{"formula": "4H-SiC", "case": "carbon-phosphorus pair (CSi–PSi), on the quasi-cubic site of Si and the quasi-cubic site of Si, net spin 1 μB at charge 0 and 0 μB at charge -1", "xc": "HISS", "remark": "one charge is never the lowest (negative U); from an extrapolated curve; such barriers missed their lab check, and real ones can be far lower", "classical capture barrier from the configuration-coordinate curves (hole capture at charge -1) [eV]": 1.48}
{"formula": "Si", "case": "technetium at a substitutional site (TcSi), net spin 1 μB at charge 0 and 0 μB at charge -1", "xc": "HSE", "remark": "such barriers missed their lab check, and real ones can be far lower", "classical capture barrier from the configuration-coordinate curves (electron capture at charge 0) [eV]": 1.28, "Marcus capture barrier (electron capture at charge 0) [eV]": 1.34, "Marcus capture barrier (hole capture at charge -1) [eV]": 0.61}
{"formula": "beta-Ga2O3", "sg": "C2/m, no. 12", "case": "carbon-hydrogen pair (C_O–H_i), on the O site with 3 Ga neighbours at a mean 1.91 Å, net spin 1 μB at charge +2 and 0 μB at charge +1, in a metastable form at charge +1", "xc": "r²SCAN", "remark": "it has rearranged away from the named sites; one charge is never the lowest (negative U); from an extrapolated curve; such barriers missed their lab check, and real ones can be far lower", "classical capture barrier from the configuration-coordinate curves (electron capture at charge +2) [eV]": 0.00}
{"formula": "GaP", "case": "osmium dopant on a gallium site (OsGa), net spin 2 μB at charge -1 and 3 μB at charge -2", "xc": "HISS", "remark": "the spin is unsure; such barriers missed their lab check, and real ones can be far lower", "classical capture barrier from the configuration-coordinate curves (electron capture at charge -1) [eV]": 0.06, "Marcus capture barrier (electron capture at charge -1) [eV]": 0.05}
{"formula": "corundum (Al2O3)", "case": "tellurium dopant on an oxygen site (TeO), net spin 1 μB at charge +3 and 0 μB at charge +2, in a metastable form at charge +2", "xc": "r²SCAN", "remark": "one charge is never the lowest (negative U); from an extrapolated curve; such barriers missed their lab check, and real ones can be far lower", "classical capture barrier from the configuration-coordinate curves (electron capture at charge +3) [eV]": 1.61}
{"formula": "AlN", "case": "rhenium dopant on an aluminum site (ReAl), net spin 0 μB at charge 0 and 1 μB at charge -1, in a metastable form at charge -1", "xc": "HSE", "remark": "from an extrapolated curve; such barriers missed their lab check, and real ones can be far lower", "classical capture barrier from the configuration-coordinate curves (electron capture at charge 0) [eV]": 0.04}
{"formula": "InP", "case": "native phosphorus interstitial (P_i), net spin 1 μB at charge 0 and 0 μB at charge -1", "xc": "HSE", "remark": "such barriers missed their lab check, and real ones can be far lower", "classical capture barrier from the configuration-coordinate curves (electron capture at charge 0) [eV]": 0.10, "Marcus capture barrier (electron capture at charge 0) [eV]": 0.06, "Marcus capture barrier (hole capture at charge -1) [eV]": 0.70}
{"formula": "anatase (TiO2)", "case": "titanium-site vacancy (VTi), net spin 0 μB at charge -2 and 1 μB at charge -3, in a metastable form at charge -2", "xc": "DD-r2SCAN", "remark": "one charge is never the lowest (negative U); a lower electronic state was found; one vibration describes it poorly; from an extrapolated curve; such barriers missed their lab check, and real ones can be far lower", "classical capture barrier from the configuration-coordinate curves (electron capture at charge -2) [eV]": 0.42, "Marcus capture barrier (electron capture at charge -2) [eV]": 0.06}
{"formula": "m-ZrO2", "case": "selenium dopant on an oxygen site (SeO), on the O site with 3 Zr neighbours at a mean 2.09 Å, net spin 0 μB at charge +8 and 1 μB at charge +7", "xc": "HISS", "remark": "it has rearranged away from the named sites; one charge is never the lowest (negative U); an unsure charge correction; one vibration describes it poorly; the host also self-traps holes; such barriers missed their lab check, and real ones can be far lower", "classical capture barrier from the configuration-coordinate curves (hole capture at charge +7) [eV]": 0.04, "Marcus capture barrier (hole capture at charge +7) [eV]": 0.03}
{"formula": "zinc-blende ZnS", "sg": "F-43m", "case": "vacancy of Zn, net spin 1 μB at charge +1 and 0 μB at charge 0", "xc": "DD-r2SCAN", "remark": "from an extrapolated curve; such barriers missed their lab check, and real ones can be far lower", "classical capture barrier from the configuration-coordinate curves (hole capture at charge 0) [eV]": 0.00, "Marcus capture barrier (hole capture at charge 0) [eV]": 0.00}
{"formula": "beta-Si3N4", "sg": "P63/m", "case": "O on N's site next to interstitial O, on the N site with 3 Si neighbours at a mean 1.74 Å, net spin 1 μB at charge -2 and 0 μB at charge -3", "xc": "HSE", "remark": "one charge is never the lowest (negative U); one vibration describes it poorly; such barriers missed their lab check, and real ones can be far lower", "classical capture barrier from the configuration-coordinate curves (electron capture at charge -2) [eV]": 0.26, "Marcus capture barrier (electron capture at charge -2) [eV]": 0.06, "Marcus capture barrier (hole capture at charge -3) [eV]": 1.16}
{"formula": "cubic Y2O3", "sg": "Ia-3, no. 206", "case": "nitrogen dopant on an oxygen site (NO), net spin 1 μB at charge 0 and 0 μB at charge -1", "xc": "HSE", "remark": "such barriers missed their lab check, and real ones can be far lower", "classical capture barrier from the configuration-coordinate curves (electron capture at charge 0) [eV]": 1.08, "Marcus capture barrier (electron capture at charge 0) [eV]": 1.06}
{"formula": "hexagonal La2O3", "sg": "P-3m1, no. 164", "case": "carbon dopant on a lanthanum site (CLa), net spin 1 μB at charge +2 and 0 μB at charge +1", "xc": "DD-r2SCAN", "remark": "the same atoms are lower as another defect; the host also self-traps holes; from an extrapolated curve; such barriers missed their lab check, and real ones can be far lower", "classical capture barrier from the configuration-coordinate curves (hole capture at charge +1) [eV]": 0.00, "Marcus capture barrier (hole capture at charge +1) [eV]": 0.01}
{"formula": "MgO", "case": "cobalt dopant on a magnesium site (CoMg), net spin 3 μB at charge 0 and 2 μB at charge -1", "xc": "HSE", "remark": "such barriers missed their lab check, and real ones can be far lower", "classical capture barrier from the configuration-coordinate curves (electron capture at charge 0) [eV]": 0.01, "Marcus capture barrier (electron capture at charge 0) [eV]": 0.01}
{"formula": "HfZrO4", "sg": "Pc, no. 7", "case": "tantalum-hydrogen pair (Ta_Hf–H_i), net spin 1 μB at charge -1 and 0 μB at charge -2, in a metastable form at charge -1", "xc": "DD-r2SCAN", "remark": "a lower electronic state was found; such barriers missed their lab check, and real ones can be far lower", "classical capture barrier from the configuration-coordinate curves (electron capture at charge -1) [eV]": 0.00, "Marcus capture barrier (electron capture at charge -1) [eV]": 0.00}
{"formula": "sinoite (Si2N2O)", "case": "vanadium dopant on a silicon site, net spin 1 μB at charge 0 and 2 μB at charge -1", "xc": "HSE", "remark": "such barriers missed their lab check, and real ones can be far lower", "classical capture barrier from the configuration-coordinate curves (electron capture at charge 0) [eV]": 1.61, "Marcus capture barrier (electron capture at charge 0) [eV]": 1.49, "classical capture barrier from the configuration-coordinate curves (hole capture at charge -1) [eV]": 1.58, "Marcus capture barrier (hole capture at charge -1) [eV]": 1.46}